DFT results

At the r²SCAN+rVV10 level, AlN:Si with compensating cation vacancies, layered hexagonal with the layers fixed flat, cation-site fractions 6.25% Si and 2.08% vacant (in-plane cell vectors of the wurtzite phase's (0001) plane scaled by +2% biaxial strain, one special quasi-random Al44Si3N48 cell) shows an effective coordination number of Al of 4.0, a mean bond length of Al of 1.871 Å, an effective coordination number of Si of 3.7, a mean bond length of Si of 1.750 Å, an effective coordination number of N of 3.9 and a mean bond length of N of 1.861 Å.